First-principles data

[SevenNet-0+D3(BJ) (machine-learned potential)] InN2Y (space group P21/m), under biaxial strain of +3% in the (010) plane, other dimensions fixed: elastic strain energy = 25.00 meV atom⁻¹, average in-plane stress (tensile positive) = 9.217 GPa
[RPBE] BLaSc3 (space group Pm-3m): mean atomic volume = 23.9 Å³/atom
[PBEsol] GeSi (space group Pmma): formation energy = 0.02 eV/atom
[PBEsol] HfO6Sr2Ti (space group I4/m): softest optical mode frequency at q = 0 (negative if unstable) = -28.45 cm-1
[PBE] N6TiW5 (space group C2/m): mean atomic volume = 10.8 Å³/atom
[PBE] PbO, sheet, on the lattice of SnO: ionization energy = 4.40 eV
[PBE+D4] Cd2Hg2SSeTe2 (space group Pmm2), -1.5% biaxial strain parallel to (010): elastic strain energy = 2.984 meV atom⁻¹, average in-plane stress (tensile positive) = -1.006 GPa
[RPBE] CGeO8SiSn (space group Imm2) (remark: doubtful): hole conductivity effective mass (directional harmonic mean) = 3.146 m_0